r2SCAN+rVV10 gives a shorted capacitor of polar (Pca21) Hf0.5Zr0.5O2 (001) between HfN(110) electrodes (8 cation planes thick, ordered alloy, rock-salt HfN strained to fit the film, abrupt single-domain model, polarization counted from cubic fluorite, planes counted from the interface that the polarization points away from) (remark: not checked against measurements; the electrode is strained by up to 5.1%) an out-of-plane polar off-centering of cations relative to anions in cation plane 2 of 0.25 angstrom, an out-of-plane polar off-centering of cations relative to anions in cation plane 3 of 0.27 angstrom, an out-of-plane polar off-centering of cations relative to anions in cation plane 4 of 0.27 angstrom, an out-of-plane polar off-centering of cations relative to anions in cation plane 5 of 0.27 angstrom, an out-of-plane polar off-centering of cations relative to anions in cation plane 6 of 0.26 angstrom and an out-of-plane polar off-centering of cations relative to anions in cation plane 7 of 0.21 angstrom.

r2SCAN+rVV10 gives a short-circuited TiN(111)/ZrO<sub>2</sub>(001)/TiN(111) capacitor with a polar Pca2_1 film and Ti-terminated electrodes (8 cation planes thick, rock-salt TiN strained to fit the film, abrupt single-domain model, polarization counted from cubic fluorite, with 1/2 O removed for each outermost cation at its top interface, polarized toward the top interface, planes counted from the interface that the polarization points away from) (remark: not checked against measurements) an out-of-plane polar off-centering of cations relative to anions in cation plane 2 of 0.23 angstrom, an out-of-plane polar off-centering of cations relative to anions in cation plane 3 of 0.25 angstrom, an out-of-plane polar off-centering of cations relative to anions in cation plane 4 of 0.25 angstrom, an out-of-plane polar off-centering of cations relative to anions in cation plane 5 of 0.25 angstrom, an out-of-plane polar off-centering of cations relative to anions in cation plane 6 of 0.25 angstrom and an out-of-plane polar off-centering of cations relative to anions in cation plane 7 of 0.21 angstrom.

r2SCAN+rVV10 gives FE HfO<sub>2</sub>(001) (Pca2_1) between Si-terminated WSi<sub>2</sub>(001) plates with no voltage across them (8 cation planes thick, tetragonal WSi2 strained to fit the film, abrupt single-domain model, polarization counted from cubic fluorite, polarized from bottom to top, with one O moved from the film's outermost layer into the electrode at the bottom interface, one per 52 Å², neutral cell, planes counted from the interface that the polarization points away from) (remark: not checked against measurements) an out-of-plane polar off-centering of cations relative to anions in cation plane 2 of 0.32 angstrom, an out-of-plane polar off-centering of cations relative to anions in cation plane 3 of 0.33 angstrom, an out-of-plane polar off-centering of cations relative to anions in cation plane 4 of 0.33 angstrom, an out-of-plane polar off-centering of cations relative to anions in cation plane 5 of 0.34 angstrom, an out-of-plane polar off-centering of cations relative to anions in cation plane 6 of 0.34 angstrom and an out-of-plane polar off-centering of cations relative to anions in cation plane 7 of 0.35 angstrom.

r2SCAN+rVV10 predicts that the Mo/o-Hf<sub>0.5</sub>Zr<sub>0.5</sub>O<sub>2</sub>/Mo stack in short circuit ((001)-oriented Pca2_1 film, (110)-oriented metal) (8-cation-plane ordered-alloy film, bcc Mo electrodes strained to the film's in-plane lattice, abrupt monodomain model, P referenced to cubic fluorite, P pointing up (bottom to top), one O interstitial between cation planes 1 and 2 counted from the bottom, 1 per 79 Å², charge-neutral supercell, layers numbered from the interface P points away from) (remark: not checked against measurements; the defect may be spread over several sites) has an out-of-plane polar off-centering of cations relative to anions in cation plane 2 of 0.33 angstrom, an out-of-plane polar off-centering of cations relative to anions in cation plane 3 of 0.24 angstrom, an out-of-plane polar off-centering of cations relative to anions in cation plane 4 of 0.25 angstrom, an out-of-plane polar off-centering of cations relative to anions in cation plane 5 of 0.26 angstrom, an out-of-plane polar off-centering of cations relative to anions in cation plane 6 of 0.26 angstrom and an out-of-plane polar off-centering of cations relative to anions in cation plane 7 of 0.25 angstrom.

r2SCAN+rVV10 gives a CoAl/ZrO<sub>2</sub>/CoAl capacitor (polar Pca2_1 (001) film, (110) electrodes, short-circuited) (8 cation planes thick, CsCl-type CoAl strained to fit the film, abrupt single-domain model, polarization counted from cubic fluorite, polarized from bottom to top, with one O moved from the film's outermost layer into the electrode at the top interface, one per 80 Å², neutral cell, planes counted from the interface that the polarization points away from) (remark: not checked against measurements; the electrode is strained by up to 6.5%) an out-of-plane polar off-centering of cations relative to anions in cation plane 2 of 0.33 angstrom, an out-of-plane polar off-centering of cations relative to anions in cation plane 3 of 0.34 angstrom, an out-of-plane polar off-centering of cations relative to anions in cation plane 4 of 0.34 angstrom, an out-of-plane polar off-centering of cations relative to anions in cation plane 5 of 0.35 angstrom, an out-of-plane polar off-centering of cations relative to anions in cation plane 6 of 0.35 angstrom and an out-of-plane polar off-centering of cations relative to anions in cation plane 7 of 0.35 angstrom.

r2SCAN+rVV10 predicts that a shorted capacitor of polar (Pca21) Hf0.5Zr0.5O2 (001) between Pd(110) electrodes (8 cation planes thick, ordered alloy, fcc Pd strained to fit the film, abrupt single-domain model, polarization counted from cubic fluorite, planes counted from the interface that the polarization points away from) (remark: not checked against measurements; an electrode reconstructed) has an out-of-plane polar off-centering of cations relative to anions in cation plane 2 of 0.31 angstrom, an out-of-plane polar off-centering of cations relative to anions in cation plane 3 of 0.31 angstrom, an out-of-plane polar off-centering of cations relative to anions in cation plane 4 of 0.31 angstrom, an out-of-plane polar off-centering of cations relative to anions in cation plane 5 of 0.32 angstrom, an out-of-plane polar off-centering of cations relative to anions in cation plane 6 of 0.32 angstrom and an out-of-plane polar off-centering of cations relative to anions in cation plane 7 of 0.35 angstrom.

r2SCAN+rVV10 gives a shorted capacitor of polar (Pca21) Hf0.5Zr0.5O2 (001) between W(110) electrodes (8 cation planes thick, ordered alloy, bcc W strained to fit the film, abrupt single-domain model, polarization counted from cubic fluorite, with Ti in place of the metal of the electrode's first plane at its top interface, polarized toward the top interface, planes counted from the interface that the polarization points away from) (remark: not checked against measurements) an out-of-plane polar off-centering of cations relative to anions in cation plane 2 of 0.22 angstrom, an out-of-plane polar off-centering of cations relative to anions in cation plane 3 of 0.23 angstrom, an out-of-plane polar off-centering of cations relative to anions in cation plane 4 of 0.24 angstrom, an out-of-plane polar off-centering of cations relative to anions in cation plane 5 of 0.24 angstrom, an out-of-plane polar off-centering of cations relative to anions in cation plane 6 of 0.23 angstrom and an out-of-plane polar off-centering of cations relative to anions in cation plane 7 of 0.22 angstrom.

r2SCAN+rVV10 gives the Ir/o-HfO<sub>2</sub>/Ir stack in short circuit ((001)-oriented Pca2_1 film, (110)-oriented metal) (8 cation planes thick, fcc Ir strained to fit the film, abrupt single-domain model, polarization counted from cubic fluorite, polarized from bottom to top, with one O moved from the film's outermost layer into the electrode at the bottom interface, one per 79 Å², neutral cell, planes counted from the interface that the polarization points away from) (remark: not checked against measurements) an out-of-plane polar off-centering of cations relative to anions in cation plane 2 of 0.30 angstrom, an out-of-plane polar off-centering of cations relative to anions in cation plane 3 of 0.31 angstrom, an out-of-plane polar off-centering of cations relative to anions in cation plane 4 of 0.31 angstrom, an out-of-plane polar off-centering of cations relative to anions in cation plane 5 of 0.31 angstrom, an out-of-plane polar off-centering of cations relative to anions in cation plane 6 of 0.32 angstrom and an out-of-plane polar off-centering of cations relative to anions in cation plane 7 of 0.33 angstrom.

r2SCAN+rVV10 predicts that a short-circuited TiN(111)/Hf<sub>0.5</sub>Zr<sub>0.5</sub>O<sub>2</sub>(001)/TiN(111) capacitor with a polar Pca2_1 film and Ti-terminated electrodes (8 cation planes thick, ordered alloy, rock-salt TiN strained to fit the film, abrupt single-domain model, polarization counted from cubic fluorite, with 1/2 O removed and 1/2 N added for each outermost cation at its top interface, polarized toward the top interface, planes counted from the interface that the polarization points away from) (remark: not checked against measurements; the film became distorted at an interface) has an out-of-plane polar off-centering of cations relative to anions in cation plane 2 of 0.26 angstrom, an out-of-plane polar off-centering of cations relative to anions in cation plane 3 of 0.27 angstrom, an out-of-plane polar off-centering of cations relative to anions in cation plane 4 of 0.27 angstrom, an out-of-plane polar off-centering of cations relative to anions in cation plane 5 of 0.27 angstrom, an out-of-plane polar off-centering of cations relative to anions in cation plane 6 of 0.27 angstrom and an out-of-plane polar off-centering of cations relative to anions in cation plane 7 of 0.18 angstrom.